Simulation summary

- VBe₁₂ (I4/mmm), under biaxial strain of +1% in the (001) plane: DFT-PBEsol net magnetization 0.0 μB per atom
- BaAl2HfO6 (R32): DFT (LDA) CBM effective mass 0.56 mₑ
- Nb₂Zr₃N₅ (R3̄m): DFT (LDA) (remark: doubtful: it includes the strain energy of another functional's geometry) E_form -1.9 eV per atom
- Ge3Si3N8 (Pm): DFT-PBE lattice parameter a 7.867 Å, cell length b 3.014 Å, c 7.896 Å, density ρ 4.230 g/cm^3, average distance from each atom to its closest neighbor 1.771 Å, ∠(a, c) of the conventional cell 119.7 °
- Mn₂SiTeO₇ (Cm), under biaxial strain of -1.6% in the (001) plane: DFT-PBEsol lattice parameter a 6.219 Å, cell length b 8.011 Å, c 5.114 Å, density ρ 4.934 g/cm^3, average distance from each atom to its closest neighbor 1.807 Å, distance from silicon to the closest atom in its first coordination shell 1.690 Å
- Bi₂In₂Pd₃ (C2/m): DFT-PBEsol mean atomic volume 22 A^3/atom
- Sb2Se2Te, sheet, +0.75% uniaxial strain in its plane, at right angles to a shortest lattice vector: r2SCAN+D4 (remark: doubtful) directionally averaged hole effective mass (harmonic mean) 0.667 mₑ
- SiGe (R3m): DFT-PBE lattice parameter a 3.961 Å, c 67.91 Å, density ρ 3.806 g/cm^3, average distance from each atom to its closest neighbor 2.413 Å, d_min(Si–any atom) 2.366 Å
- tetragonal BaTiO3 (P4mm): SevenNet-l3i5 (machine-learned potential) lowest zone-center optical phonon frequency (negative if imaginary) -154.5 cm^-1
- TlKTeCl₆ (P4₂/mmc), at a pressure of 1.5 GPa: DFT (LDA) change in cell volume -4.851 %
- PtHfSi (Pnma), -1.5% uniaxial deformation along [001]: optB88-vdW theoretical energy band gap 0.0 eV
- CrHf₄N₅ (I4/m), under biaxial strain of -2% in the (001) plane: DFT-PBEsol lattice parameter a 6.846 Å, c 4.492 Å, density ρ 13.19 g/cm^3, average distance from each atom to its closest neighbor 2.137 Å, distance from hafnium to the closest atom in its first coordination shell 2.133 Å, distance from Hf to its farthest first-shell neighbor 2.247 Å